1. amorphous InGaZnO4, In atom (bonded to 5 O; to 6 O without the defect; 2.56 Å from the defect) at an O vacancy holding one H (charge -1; as H on metal; the missing O was bonded to 3 In and 1 Ga; nearest metals In at 2.1 Å, In at 2.3 Å, Ga at 2.4 Å, In at 2.6 Å and Ga at 3.7 Å): HSE06 on r2SCAN geometries (remark: such values missed their lab check, which had only other elements; a learned potential made the glass; metals trap two of the electrons, and in HSE06 such forms are almost never as stable as charge +1) C_Q(¹¹⁵In) -310 MHz